DFT results

Calculations on an In atom (bonded to 5 O; 2.72 Å from the defect) at interstitial H (charge -1; as H on metal; nearest metals In at 2.1 Å, In at 2.1 Å, Zn at 2.7 Å, Ga at 2.7 Å and In at 2.7 Å) in amorphous InGaZnO4 with LAK on r2SCAN geometries (remark: such values missed their lab check, which had only other elements; a learned potential made the glass; usually not the lowest form at this charge) yield a ¹¹⁵In quadrupolar coupling constant C_Q of 150 MHz.